* substitutional zinc (Zn_Si) near the interface in an amorphous SiO2-on-InGaZnO4 stack, both layers amorphous, 1.1 Å from interface 1 in a-SiO2, coordinated by 4 O: TASK (remark: one site in one model; a metastable level in HSE06; includes a wider rearrangement of the stack; not converged with the cell's size; the same calculation in HSE06 missed its lab check) transition level above valence band of amorphous InGaZnO4 (-1/-2) 0.24 eV